Computed values

We ran r2SCAN+rVV10 on an isolated sheet of hexagonal BAs (space group P6₃/mmc) (3 layers) and found that its electron affinity (EA) is 4.83 eV.
We ran LDA on tungsten incorporated on the hafnium sublattice (next to 6 Se) in hexagonal HfSeTe (space group P6̄m2) (1 in 8) (remark: doubtful: it includes the strain energy of another functional's geometry) and found that its ΔE_sub is 2.94 eV.
We ran HSE06@PBE on an isolated sheet of alpha-MgCl₂ (space group R3̄m) (2 layers) and found that its electron affinity (EA) is 1.87 eV.
When InGaO3 (space group R3c) is calculated with PBEsol, the hole conductivity effective mass (directional harmonic mean) is 1.553 m_0.
When the (101̄0) face of 2H-GeC (11.2 Å film, hydrogen-capped) is calculated with HSE06@PBE, the calculated band gap Eg is 3.51 eV.
We ran HSE06 on a slab cut parallel to the (110) plane of HgSe (about 9 Å thick, with S for the outermost Se) and found that its calculated direct band gap is 1.311 eV.
When the (100) surface of FeCo2Ni (space group I-4m2) (3.5 Å film) is calculated with WC, the electron work function is 4.34 eV.
We ran RPBE on a slab cut parallel to the (111) plane of Zr (about 10 Å thick, with Hf for the outermost Zr) and found that its electron work function is 4.27 eV.
We ran PBEsol on titanium incorporated on the niobium sublattice in anti-NiAs-type NbN (12.5% Ti) and found that its density of states within about 0.4 eV of the Fermi energy is 0.281 states/eV per atom.
We ran AM05 on the (010) surface of AlTaO4 (space group Pbcn) (5.6 Å film) and found that its ionisation energy is 7.39 eV.
We ran PBEsol on Bi substituting for Cu in a sheet of CuO (12.5% Bi) (remark: doubtful) and found that its electron work function is 4.89 eV.
When the (110) surface of zinc-blende SiGe (space group F-43m) (6.0 Å film, hydrogen-capped) is calculated with PBE, the electron affinity (EA) is 3.21 eV.
We ran PBEsol on rhombohedral YInGa₂O₆ (space group R3) and found that its conduction-band effective mass is 0.28 m_0.
Experiment gives SnO2 (tetragonal) a band gap of 3.6 eV (bulk value). We ran revPBE on pyrite-type SnO₂ and found that its calculated width of the largest electronic gap close to EF is 0.672 eV and its calculated energy gap between occupied and unoccupied states is 0.672 eV.
We ran PBE on the neutral hafnium vacancy (8-fold site) in tetragonal Hf₂SnSiO₈ (space group I4̄m2) (24-atom cell) and found that its average outward displacement of the defect's nearest neighbors is 0.282 Å and its largest atomic shift in the host crystal is 0.399 Å.
When neutral interstitial tellurium in B1 PbTe (32-atom cell, Pb-rich) is calculated with r2SCAN (remark: doubtful: it includes the strain energy of another functional's geometry), the formation energy is 4.22 eV.